Simulation summary

When antipolar orthorhombic (Pbca) ZrO2 doped with 6.25 cat.% Al, charge-compensated by oxygen vacancies on 1.56% of the O sites (on a (001) polar-phase template at -2% epitaxial strain, in its own energetically favored orientation, one Zr30Al2O63 quasirandom configuration) is calculated with r²SCAN+rVV10, the average Bader charge of Al is 2.59 e, the average Bader charge of Zr is 2.68 e and the average Bader charge of O is -1.36 e.
When vacancy-compensated La-doped Pca2₁ HfO2, La on 6.25% of cation sites and vacancies on 1.56% of O sites (0 GPa, Hf30La2O63 quasirandom supercell, single configuration, single domain, 1-axis on the long axis, 3-axis on the polarization vector as defined from cubic fluorite) is calculated with r²SCAN+rVV10 (remark: not checked against measurements), the second-order elastic constant C11 is 369 GPa, the second-order elastic constant C22 is 376 GPa, the second-order elastic constant C33 is 378 GPa, the second-order elastic constant C23 is 128 GPa, the second-order elastic constant C13 is 113 GPa and the second-order elastic constant C12 is 143 GPa.
We ran rev-vdW-DF2 on the band of the antisymmetric C-H stretch of CH2 bonded to C and N (one mode per cell) at the reacting site after the step Hf(NEtMe)4 → Hf(NEtMe)3* + NEtMe* on β-Si3N4(0001) with no adsorbed species (cell area 1.5 nm²) (remark: the product may have lower forms) and found that its mean length of the bonds involved in the stretch is 1.115 Å.
When a surface O atom (bonded to H and Si, and to Hf of the adsorbate; donating an H bond to O; level with the adsorbate-free surface's top heavy atom) beside the adsorbed product of the step O-HfCl3* + H2Se → O-HfCl2(SeH)* + HCl (earlier: HfCl4 binds at O-H and loses Cl as HCl) on α-cristobalite SiO2(101) with 4.9 single silanols per nm² (coverage 0.61 per nm²) is calculated with r²SCAN+rVV10 (remark: the product may have lower forms), the bonded O–H distance is 0.98 Å, the bonded O–Si distance is 1.68 Å, the r(O_surf–Hf_ads) is 2.34 Å and the H-to-acceptor separation in the H bond donated to oxygen is 2.22 Å.
When subsurface interstitial Cl under the Si-terminated tetragonal MoSi2(112) surface (1.2 Cl atoms/nm², most stable site up to 2.15 Å deep) is calculated with r²SCAN+rVV10 on rescaled rev-vdW-DF2 geometries (remark: the same calculation in rev-vdW-DF2 missed its lab check on pure metals; a host atom moved far off its site; metastable, as a structure with a displaced host atom lies over 1 eV lower), the formation energy of absorbed chlorine from HCl(g) with ½ H2(g) as byproduct (negative means exothermic) is 7.30 eV and the energy difference ΔE with respect to Cl at the surface adsorption site is 8.90 eV.
When the reaction BuCCH → C6H10* (in which its C bonds to the surface's N; BuCCH = 1-hexyne) on clean (100) surface of TiN (1.16 nm² supercell) is calculated with r²SCAN+rVV10, the product-state length of the newly formed C–N bond is 1.44 Å.
When chlorine transfer from adsorbed SiCl3OCH(CH2N(CH3)2)(CH3) to the Si-terminated (111) face of NiSi2 (forming SiCl2OCH(CH2N(CH3)2)(CH3)* + Cl*) is calculated with harmonic transition-state theory on r²SCAN+rVV10//rev-vdW-DF2 (remark: the same calculation in rev-vdW-DF2 missed its lab check on barriers), the log10 kf(200 °C) in s⁻¹ is 4.7, the log10 kf(300 °C) in s⁻¹ is 6.0, the log10 kf(400 °C) in s⁻¹ is 6.9, the log10 of the reverse rate constant in s⁻¹ at 300 °C, per site at unit coverages is -2.5 and the log10 of the reactive uptake coefficient per gas-surface collision at T = 300 °C is -2.3.
We ran LAK + defect scattering theory on interstitial Hf in CoSi2 [Fm-3m] (remark: not checked against measurements) and found that its dilute-limit defect resistivity per at.% is 5.45 μΩ cm per at.%.